Calculated properties

## TaS<sub>2</sub> (No. 166), freestanding sheet, 2 layers
PBE+D3(BJ) results
cleaving energy: 0.56 J/m²

## TaNbO5 (Pmc21)
vdW-DF2 results
volume per atom: 17.6 Å3/atom